crystal  symmetry  functional  result
Ca₂LaAg₂ intermetallic  P4/mbm  r²SCAN  mean Bader basin volume (Ca) 16.8 Å³; mean Bader basin volume (La) 37.3 Å³; mean Bader basin volume (Ag) 38.1 Å³
Hf₄N₅ (hafnium nitride)  I4/m  r²SCAN  colour CIELAB (L*) 51; colour CIELAB (a*) -2; colour CIELAB (b*) -18; colour CIELAB (C*) 18
YZn₂In intermetallic  Pmma  r²SCAN  electrons per atom (filled shells, In 5p) 2.7; band centre from the Fermi level (filled shells, In 5p) -2.94 eV
Sc₂NH₂  P3̄m1  r²SCAN  daylight through a 10 nm film 55 %; width of hyperbolic range 0.00 eV; mean interband ε2 from 800 to 2500 nm 1.9